Computed values

AlI3* → AlI2* + I* on Cl-precovered Al/Co-terminated CoAl(110) (6.6 Cl/nm²), supercell area of 0.91 nm² / harmonic transition-state theory on r2SCAN+rVV10//rev-vdW-DF2 (remark: the same calculation in rev-vdW-DF2 missed its lab check on clean surfaces' barriers; the energy of spin polarization is rev-vdW-DF2's; the layer rearranges into a higher form than its reference, and a lower one may exist; the saddle has no imaginary mode on a rigid slab; the slab's lower magnetic state isn't used; may be too fast, as any rise to the separated fragments isn't counted) / log10 of the forward rate constant in s⁻¹ (200 °C): 2.7 / log10 of the forward rate constant in s⁻¹ (300 °C): 4.4 / log10 of the forward rate constant in s⁻¹ (400 °C): 5.6
OH-terminated 4H-SiC(0001) (one OH per surface Si atom), band of the O-H stretch of hydrogen-bonded OH bonded to Hf and Si (the lower in wavenumber of 2 such; one mode per cell) at the reacting site after the step O-H* + Hf(NMe2)4 → O-Hf(NMe2)3* + HNMe2, 1.0 nm² surface cell / r2SCAN+rVV10 (remark: not checked against measurements; an idealized termination; the product may have lower forms) / infrared intensity (per cell, field normal to the surface): 0.9 km/mol
α-aluminum oxide, pair made of La substituting for Al and C substituting for O (La(Al)–C(O)), ground-state configuration in each charge state / HSE06 (remark: its two charges lie on unlike sites or axes; not checked against measurements) / transition level above valence band (0/-1): 4.48 eV / pressure coefficient of the transition level's height above the valence band (0/-1): 15 meV/GPa / pressure coefficient of the transition level's depth below the conduction band (0/-1): 36 meV/GPa
decomposition of adsorbed CO2 to adsorbed CO and adsorbed O on silicon-terminated tetragonal MoSi2(112) with 7.3 preadsorbed oxygen atoms per square nanometer, supercell area of 1.24 nm² / RPBE//rev-vdW-DF2 (remark: the layer has a lower arrangement that the search missed; the surface itself rearranges; counts from the reactant's rearranged layer; the top may be too high, as its layer is in a higher form than the reactant's; may include a further rebuilding of the surface; only an estimate, as no saddle converged) / energy of the transition state less that on the clean surface, both relative to the gas: 0.67 eV